Computed values

Compound & System & Theory & Remark & Result \\
\hline
reaction Ir(C2H4)2(acac)* + O* → Ir(C2H4)2* + CH3C(O)2CHC(CH3)O* on Ir(100) & acac: acetylacetonate & harmonic transition-state theory on RPBE//rev-vdW-DF2 & the path may rise further; only an estimate, as no saddle converged & log10 of the forward rate constant in site⁻¹ s⁻¹ at 200 °C and unit coverages 2.2; log10 of the forward rate constant in site⁻¹ s⁻¹ at 300 °C and unit coverages 4.2; log10 of the forward rate constant in site⁻¹ s⁻¹ at 400 °C and unit coverages 5.6 \\
reaction Mo(C6H6)* → Mo(cyclo[CCHCHCHCHCH])* + H* on Si-terminated Mo3Si(110) precovered with 17.7 Si per nm² & 1.35 nm² of surface per periodic cell & harmonic transition-state theory on r²SCAN+rVV10//rev-vdW-DF2 & the same calculation in rev-vdW-DF2 missed its lab check on clean surfaces' barriers; the barrier may be far too high, as the path may not begin at the reactant's lowest pose; the surface itself rearranges; the search may have missed a lower arrangement of the layer; the barrier may be too low, as DFT didn't follow the whole path & log10(k$_1$/s⁻¹), forward step, T = 200 °C -6.0; log10(k$_1$/s⁻¹), forward step, T = 300 °C -2.5; log10(k$_1$/s⁻¹), forward step, T = 400 °C 0.0 \\
dissociation of adsorbed Al(C$_2$H$_5$)$_3$ into adsorbed Al(C$_2$H$_5$)$_2$ and C$_2$H$_5$ on the Al/Sc-terminated Al$_3$Sc(111) surface already bearing 5.2 C$_2$H$_5$ per nm² & 1.16 nm² of surface per periodic cell & harmonic transition-state theory on r²SCAN+rVV10//rev-vdW-DF2 & the same calculation in rev-vdW-DF2 missed its lab check on clean surfaces' barriers; the layer rearranges into a higher form than its reference, and a lower one may exist; may be too fast, as any rise to the separated fragments isn't counted & log10(k$_1$/s⁻¹), forward step, T = 200 °C -11.3; log10(k$_1$/s⁻¹), forward step, T = 300 °C -7.7; log10(k$_1$/s⁻¹), forward step, T = 400 °C -5.1; log10 of the reactive uptake coefficient at 300 °C, excluding site blocking by the layer -19.9 \\
reaction Hf(CH3)(Cp)* → Hf(Cp)* + CH3* on Hf/N-terminated HfN(100) & - & harmonic transition-state theory on r²SCAN+rVV10//rev-vdW-DF2 & the same calculation in rev-vdW-DF2 missed its lab check on barriers & log10(k$_1$/s⁻¹), forward step, T = 200 °C -0.3; log10(k$_1$/s⁻¹), forward step, T = 300 °C 2.0; log10(k$_1$/s⁻¹), forward step, T = 400 °C 3.6; log10 of the reverse reaction rate per site in s⁻¹ at unit coverages and 300 °C 7.2 \\
dissociation of adsorbed Ru(CH$_3$C(CH)C(CH$_2$)CH$_3$) into adsorbed Ru and adsorbed CH$_3$C(CH)C(CH$_2$)CH$_3$ on Al/Ru-terminated RuAl(110) & - & harmonic transition-state theory on rev-vdW-DF2 & this method missed its lab check on barriers & log10(k$_1$/s⁻¹), forward step, T = 200 °C 4.7; log10(k$_1$/s⁻¹), forward step, T = 300 °C 6.1; log10(k$_1$/s⁻¹), forward step, T = 400 °C 7.1; log10 of the reverse reaction rate per site in s⁻¹ at unit coverages and 300 °C 7.9 \\
reaction NiCp(NO)* → Ni(cyclo[CCHCHCHCH])(NO)* + H* on Si-terminated NiSi2(111) precovered with 5.2 CH3 per nm² & 1.15 nm² of surface per periodic cell & harmonic transition-state theory on r²SCAN+rVV10//rev-vdW-DF2 & the same calculation in rev-vdW-DF2 missed its lab check on clean surfaces' barriers; may be too fast, as any rise to the separated fragments isn't counted & log10(k$_1$/s⁻¹), forward step, T = 200 °C -1.3; log10(k$_1$/s⁻¹), forward step, T = 300 °C 1.5; log10(k$_1$/s⁻¹), forward step, T = 400 °C 3.5; log10 of the reactive uptake coefficient at 300 °C, excluding site blocking by the layer -4.9 \\
decomposition Al(C$_2$H$_5$)$_3$Cl* → Al(C$_2$H$_5$)$_2$Cl* + C$_2$H$_5$* on CuAl(001) in its η2 phase (Al/Cu-terminated, axes b < c < a) & - & harmonic transition-state theory on optB88-vdW//rev-vdW-DF2 & the same calculation in rev-vdW-DF2 missed its lab check on barriers & log10(k$_1$/s⁻¹), forward step, T = 200 °C 7.0; log10(k$_1$/s⁻¹), forward step, T = 300 °C 7.9; log10(k$_1$/s⁻¹), forward step, T = 400 °C 8.5; log10 of the reverse reaction rate per site in s⁻¹ at unit coverages and 300 °C 1.7 \\
H loss from SiH$_2$Cl$_2$* to form SiHCl$_2$* and H* on the Si-terminated (111) facet of C54-type TiSi$_2$ already bearing 15.4 F adatoms per nm² & 1.36 nm² of surface per periodic cell & harmonic transition-state theory on RPBE//rev-vdW-DF2 & the surface itself rearranges; the layer rearranges into a lower form than its reference; the layer has a lower arrangement that the search missed; counts from the reactant's rearranged layer; may include a further rebuilding of the surface; may be too fast, as any rise to the separated fragments isn't counted; the reactant is unbound in this method, so this means little & log10(k$_1$/s⁻¹), forward step, T = 200 °C -10.7; log10(k$_1$/s⁻¹), forward step, T = 300 °C -6.8; log10(k$_1$/s⁻¹), forward step, T = 400 °C -4.0 \\
reaction Rh(MeCp)(chd)* + O* → Rh(chd)* + cyclo[C(CH3)(O)CHCHCHCH]* on Rh(100) & chd: 1,3-cyclohexadiene & harmonic transition-state theory on optB88-vdW//rev-vdW-DF2 & the same calculation in rev-vdW-DF2 missed its lab check on barriers; an adsorbed state has a lower form, perhaps behind a barrier; the path may rise further; only an estimate, as no saddle converged & log10 of the forward rate constant in site⁻¹ s⁻¹ at 200 °C and unit coverages 7.4; log10 of the forward rate constant in site⁻¹ s⁻¹ at 300 °C and unit coverages 8.2; log10 of the forward rate constant in site⁻¹ s⁻¹ at 400 °C and unit coverages 8.7 \\
AlH(CH$_3$)$_2$I_ads + Cu_ads → Al(CH$_3$)$_2$I_ads + CuH_ads on the θ-CuAl$_2$(101) surface terminated by both Al and Cu & - & harmonic transition-state theory on RPBE//rev-vdW-DF2 & a bond is so stretched that an adsorbate may be little more than its pieces; further bonds break past the saddle & log10 of the forward rate constant in site⁻¹ s⁻¹ at 200 °C and unit coverages 8.4; log10 of the forward rate constant in site⁻¹ s⁻¹ at 300 °C and unit coverages 9.3; log10 of the forward rate constant in site⁻¹ s⁻¹ at 400 °C and unit coverages 9.9 \\
the reaction Co(Me-amd)2* + H* → Co(Me-amd)* + HMe-amd* on Co(0001) & HMe-amd: N,N'-dimethylacetamidine, Me-amd: N,N'-dimethylacetamidinate & harmonic transition-state theory on RPBE//rev-vdW-DF2 & - & log10 of the forward rate constant in site⁻¹ s⁻¹ at 200 °C and unit coverages -0.2; log10 of the forward rate constant in site⁻¹ s⁻¹ at 300 °C and unit coverages 2.5; log10 of the forward rate constant in site⁻¹ s⁻¹ at 400 °C and unit coverages 4.4; log10 of the reverse reaction rate per site in s⁻¹ at unit coverages and 300 °C 2.1 \\
dissociation of adsorbed (CH$_3$)$_3$CNH$_2$ into adsorbed CH$_3$C(CH$_2$)(CH$_3$)NH$_2$ and H on (CH$_3$)$_3$CN-precovered Mo(110) (2.9 (CH$_3$)$_3$CN per nm²) & 1.75 nm² of surface per periodic cell & harmonic transition-state theory on rev-vdW-DF2 & this method missed its lab check on clean surfaces' barriers; may be too fast, as any rise to the separated fragments isn't counted & log10(k$_1$/s⁻¹), forward step, T = 200 °C 5.6; log10(k$_1$/s⁻¹), forward step, T = 300 °C 6.8; log10(k$_1$/s⁻¹), forward step, T = 400 °C 7.6; log10 of the reactive uptake coefficient at 300 °C, excluding site blocking by the layer -8.1 \\
CHC(ads) → C2(ads) + H(ads) on NbSi$_2$(10-12) (Si termination, Si precoverage 11.7 nm⁻²) & 1.53 nm² of surface per periodic cell & harmonic transition-state theory on RPBE//rev-vdW-DF2 & the surface itself rearranges; the layer has a lower arrangement that the search missed; the barrier may be too high, as the path starts above the reactants' lowest state; a lower path, on which other bonds change too, may exist & log10(k$_1$/s⁻¹), forward step, T = 200 °C -4.5; log10(k$_1$/s⁻¹), forward step, T = 300 °C -1.3; log10(k$_1$/s⁻¹), forward step, T = 400 °C 1.0 \\
reaction Si2Cl6* → 2 SiCl3* on Ni/Si-terminated NiSi(111) precovered with 1.9 dmap per nm² & 1.54 nm² cell, dmap: 1-dimethylamino-2-propoxide & harmonic transition-state theory on RPBE//rev-vdW-DF2 & the layer has a lower arrangement that the search missed; only an estimate, as no saddle converged; may be too fast, as any rise to the separated fragments isn't counted; the reactant is unbound in this method, so this means little & log10(k$_1$/s⁻¹), forward step, T = 200 °C -11.4; log10(k$_1$/s⁻¹), forward step, T = 300 °C -6.9; log10(k$_1$/s⁻¹), forward step, T = 400 °C -3.8 \\
the reaction Co(CO)4* → Co(CO)3* + CO* on Si-terminated CoSi2(111) precovered with 5.4 I per nm² & 1.12 nm² cell & harmonic transition-state theory on optB88-vdW//rev-vdW-DF2 & the same calculation in rev-vdW-DF2 missed its lab check on clean surfaces' barriers; the barrier may be too high, as the path starts above the reactants' lowest state; may be too fast, as any rise to the separated fragments isn't counted & log10(k$_1$/s⁻¹), forward step, T = 200 °C 6.6; log10(k$_1$/s⁻¹), forward step, T = 300 °C 7.5; log10(k$_1$/s⁻¹), forward step, T = 400 °C 8.2; log10 of the reactive uptake coefficient at 300 °C, excluding site blocking by the layer -2.0 \\
reaction Ru(chd)(CO)3* + O* → Ru(cyclo[CH2CHCHCHCHCH])(CO)3* + OH* on Ru(10-15) & chd: 1,3-cyclohexadiene & harmonic transition-state theory on optB88-vdW//rev-vdW-DF2 & the same calculation in rev-vdW-DF2 missed its lab check on barriers; the barrier may be far too high, as the path may not begin at the reactant's lowest pose & log10 of the forward rate constant in site⁻¹ s⁻¹ at 200 °C and unit coverages -6.7; log10 of the forward rate constant in site⁻¹ s⁻¹ at 300 °C and unit coverages -3.4; log10 of the forward rate constant in site⁻¹ s⁻¹ at 400 °C and unit coverages -1.1 \\
reaction C$_2$H$_4$* → CH$_2$CH* + H* on Al-terminated D023-ZrAl$_3$(110) & - & harmonic transition-state theory on RPBE//rev-vdW-DF2 & - & log10(k$_1$/s⁻¹), forward step, T = 200 °C 0.2; log10(k$_1$/s⁻¹), forward step, T = 300 °C 2.5; log10(k$_1$/s⁻¹), forward step, T = 400 °C 4.0; log10 of the reverse reaction rate per site in s⁻¹ at unit coverages and 300 °C 4.3; log10 of the reaction probability per gas-surface collision at 300 °C -9.7 \\
reaction SiIN(C(CH3)(NCH3))(CH3)* → Me-amd* + SiI* on Sc/Si-terminated ScSi(010) (axes c < a < b) & Me-amd: N,N'-dimethylacetamidinate & harmonic transition-state theory on rev-vdW-DF2 & this method missed its lab check on barriers; the path may rise further; the barrier may be far too high, as the path may not begin at the reactant's lowest pose; only an estimate, as no saddle converged; further bonds break past the saddle & log10(k$_1$/s⁻¹), forward step, T = 200 °C 0.7; log10(k$_1$/s⁻¹), forward step, T = 300 °C 2.7; log10(k$_1$/s⁻¹), forward step, T = 400 °C 4.2; log10 of the reverse reaction rate per site in s⁻¹ at unit coverages and 300 °C -10.1 \\
MoOBr$_3$* → MoBr$_3$* + O* on the Si-terminated Mo$_5$Si$_3$(110) surface & - & harmonic transition-state theory on RPBE//rev-vdW-DF2 & - & log10(k$_1$/s⁻¹), forward step, T = 200 °C 9.9; log10(k$_1$/s⁻¹), forward step, T = 300 °C 10.4; log10(k$_1$/s⁻¹), forward step, T = 400 °C 10.8; log10 of the reverse reaction rate per site in s⁻¹ at unit coverages and 300 °C -0.1 \\
Al–CH$_3$CH(CH$_2$)CH$_3$ bond scission in Al(CH$_3$CH(CH$_2$)CH$_3$)3* giving Al(CH$_3$CH(CH$_2$)CH$_3$)2* + CH$_3$CH(CH$_2$)CH$_3$* on Al-terminated NiAl(100) & - & harmonic transition-state theory on r²SCAN+rVV10//rev-vdW-DF2 & the same calculation in rev-vdW-DF2 missed its lab check on barriers & log10(k$_1$/s⁻¹), forward step, T = 200 °C 11.8; log10(k$_1$/s⁻¹), forward step, T = 300 °C 12.0; log10(k$_1$/s⁻¹), forward step, T = 400 °C 12.1; log10 of the reverse reaction rate per site in s⁻¹ at unit coverages and 300 °C 2.2; log10 of the reaction probability per gas-surface collision at 300 °C 0.0 \\
the reaction Al(CH2CHCH2)Cl* → Al(CH2CHCH2)* + Cl* on Al-terminated Ni2Al3(10-11) & - & harmonic transition-state theory on r²SCAN+rVV10//rev-vdW-DF2 & the same calculation in rev-vdW-DF2 missed its lab check on barriers & log10(k$_1$/s⁻¹), forward step, T = 200 °C 10.3; log10(k$_1$/s⁻¹), forward step, T = 300 °C 10.7; log10(k$_1$/s⁻¹), forward step, T = 400 °C 10.9; log10 of the reverse reaction rate per site in s⁻¹ at unit coverages and 300 °C 10.8 \\
decomposition of adsorbed Mo(NH)(CO)$_4$ to adsorbed Mo(NH)(CO)$_3$ and CO over the Mo/N-terminated (001) surface of β-Mo$_2$N & - & harmonic transition-state theory on r²SCAN+rVV10//rev-vdW-DF2 & the same calculation in rev-vdW-DF2 missed its lab check on barriers; an earlier saddle may be higher & log10(k$_1$/s⁻¹), forward step, T = 200 °C 12.4; log10(k$_1$/s⁻¹), forward step, T = 300 °C 12.4; log10(k$_1$/s⁻¹), forward step, T = 400 °C 12.4; log10 of the reverse reaction rate per site in s⁻¹ at unit coverages and 300 °C 8.7 \\
the reaction Mo(N(CH3)2)4* → Mo(CH3NCH2)(N(CH3)2)3* + H* on Si-terminated tetragonal MoSi2(112) & - & harmonic transition-state theory on r²SCAN+rVV10//rev-vdW-DF2 & the same calculation in rev-vdW-DF2 missed its lab check on barriers & log10(k$_1$/s⁻¹), forward step, T = 200 °C 1.7; log10 of the reverse reaction rate per site in s⁻¹ at unit coverages and 300 °C -0.7; log10 of the reaction probability per gas-surface collision at 300 °C 0.0 \\
reaction SiH3N(CH3)2* → N(CH3)2* + SiH3* on Ni-terminated δ-Ni2Si(100) (axes b < a < c) precovered with 22.9 Ni per nm² & 1.05 nm² of surface per periodic cell & harmonic transition-state theory on rev-vdW-DF2 & this method missed its lab check on clean surfaces' barriers; a pose with a barely broken bond is lower; an adsorbed state may be short-lived; it may split as it lands; may be too fast, as any rise to the separated fragments isn't counted & log10(k$_1$/s⁻¹), forward step, T = 200 °C 1.7; log10(k$_1$/s⁻¹), forward step, T = 300 °C 3.6; log10(k$_1$/s⁻¹), forward step, T = 400 °C 5.0 \\
conversion of SiH$_3$N(C(CH$_3$)(NCH(CH$_3$)$_2$))(CH(CH$_3$)$_2$) adsorbed on Cu(111) into surface-bound SiH$_2$N(C(CH$_3$)(NCH(CH$_3$)$_2$))(CH(CH$_3$)$_2$) and one hydrogen adatom & - & harmonic transition-state theory on RPBE//rev-vdW-DF2 & a lower, chelated state may have been missed; the reactant is unbound in this method, so this means little & log10(k$_1$/s⁻¹), forward step, T = 200 °C 12.9; log10(k$_1$/s⁻¹), forward step, T = 300 °C 12.9; log10(k$_1$/s⁻¹), forward step, T = 400 °C 13.0 \\
reaction Zr(CH3O)(MeCp)* → Zr(CH3O)* + (MeCp)* on Si-terminated ZrSi2(021) (axes c < a < b) & - & harmonic transition-state theory on RPBE//rev-vdW-DF2 & close to its periodic image, so may depend on the cell's size; the barrier may be too low, as DFT didn't follow the whole path; a much lower path may exist & log10(k$_1$/s⁻¹), forward step, T = 200 °C -3.6; log10(k$_1$/s⁻¹), forward step, T = 300 °C -0.5; log10(k$_1$/s⁻¹), forward step, T = 400 °C 1.7; log10 of the reverse reaction rate per site in s⁻¹ at unit coverages and 300 °C 5.4 \\